Crystal  Symmetry  Functional  Enthalpy of formation [eV per atom]  observed
Ba$_{3}$O$_{9}$Sc$_{4}$  No. 176  r2SCAN meta-GGA  -3.5  -
Al$_{2}$AuS$_{5}$Ti  No. 12  r2SCAN+rVV10  -1.0  -
O$_{7}$SScTa  No. 1  r2SCAN+rVV10  -2.7  -
VN  R-3m  DFT (PBEsol)  -1.3  VN (Fm-3m): formation enthalpy -217.2 kJ/mol (298 K)
GeSe$_{6}$Y$_{2}$Zr  No. 43  HSE06+D3  -1.5  -
AlO$_{4}$Ti$_{2}$  No. 227  r2SCAN+U  -3.1  -
Ba3Mo2As4  P-1  r2SCAN meta-GGA  -0.8  -
BaMnTaN3  P21/c  r2SCAN meta-GGA  -1.1  -
MnGa4  Im-3m  r2SCAN meta-GGA  -0.1  -
B$_{8}$Ni  No. 2  r2SCAN meta-GGA  0.0  -
Ru3Si  Pmma  r2SCAN meta-GGA  -0.3  -
As$_{2}$MnO$_{4}$  No. 135  r2SCAN meta-GGA  -1.5  -